Calculations on Y2InGaAl3N7 [Cm] with PET-MAD-S 1.6 (machine-learned potential) yield a K0 of 157 GPa.
With r²SCAN, we obtain for a neutral silicon vacancy in YIrSi [Pnma] (24-atom cell, from the pure elements) a defect formation enthalpy ΔHf of 2.83 eV.
With HSE06, we obtain for the (11-20) surface of KIrSe2 [R-3m] (11.6 Å film) a calculated Eg^dir of 1.211 eV.
Calculations on the (001) surface of CrPd2Au6 [C2/m] (6.1 Å film) with r²SCAN (remark: not the ground state) yield a surface energy per unit area of 1.26 J/m^2.
With PBEsol, we obtain for a boron atom occupying a carbon lattice site in CaMo2Ge2C [P4/mmm] (1 in 4) a ΔE_sub of -0.03 eV.
Calculations on Rb substituting for Ba in Ruddlesden-Popper Ba2ZrO4 [I4/mmm] (1 in 10) with PET-OMat-S (machine-learned potential) yield a ΔE_sub of 3.42 eV.
Calculations on the (100) surface of KAgSe [P4/nmm] (13.3 Å film) with PBEsol yield a VBM depth below vacuum of 3.53 eV.
With r²SCAN, we obtain for Ca substituting for Na in CsNaPH [P3m1] (1 in 9) (remark: doubtful: the result may have an error that comes from the set-up or the analysis) a largest atomic spin magnetic moment of 0.104 μB.
Calculations on a mercury atom occupying a silver lattice site (5-fold site) in Ag2Mo2O7 [P-1] (1 in 8) with SCAN+rVV10 (remark: doubtful: it includes the strain energy of another functional's geometry) yield a ΔE_sub of 0.81 eV.
Calculations on LiAg3Cl4 [I-42m] with HSE06 yield a formation enthalpy of -0.94 eV per atom.
With HSE06, we obtain for the (010) surface of NbMo4 [Fmmm] (9.0 Å film) a calculated band gap of 0.00 eV.
Calculations on the (010) surface of FeCoPt2 [Cm] (5.4 Å film) with PBEsol+DMFT yield a largest persistent d-electron local moment in the paramagnet of 2.900 μB and a maximum instantaneous local moment of a d shell of 3.032 μB.
Calculations on a neutral oxygen vacancy (site 3 of 5) in BaUSi2O8 [Cmcm] (24-atom cell, from the pure elements) with r²SCAN (remark: doubtful: it includes the strain energy of another functional's geometry) yield a defect formation enthalpy ΔHf of 3.37 eV.
Calculations on the (110) surface of W8Cr [I4/mmm] (13.2 Å film) with HISS yield a work function φ of 5.16 eV.
Calculations on the (11-20) surface of LiRaFeF6 [P312] (8.0 Å film) with r²SCAN yield a VBM depth below vacuum of 7.20 eV.
Calculations on Nb2VMo5 [I4/mmm] with TASK yield a density of states N(E) averaged over approximately EF ± 0.4 eV of 0.550 states/eV per atom.